DFT results

With rev-vdW-DF2//r2SCAN+rVV10, we obtain for the reaction MoF6 → MoF5* + F* (dissociative adsorption) on pristine W(110) surface (lateral cell area of 1.13 nm²) (remark: not checked against measurements) an energy of the product at the best site found, relative to the separated reactants of -4.47 eV.

Calculations on one N atom replacing one O atom in amorphous In-Ga-Zn oxide (In:Ga:Zn atomic ratio 2:1:2) (O site, original bond lengths Ga–O 1.94 Å, Zn–O 1.98 and 1.99 Å, In–O 2.22 Å) with DD-PBE0 (remark: a learned potential made the glass; not checked against measurements, and a related check on crystals missed; a single hole may be bound too weakly; one site in one model; includes a lasting rearrangement of the glass) yield a (1+/0) charge transition level below the CBM of 0.86 eV, a (0/1-) charge transition level below the CBM of 1.27 eV, a (1+/0) charge transition level above the VBM of 2.37 eV and a (0/1-) charge transition level above the VBM of 1.97 eV.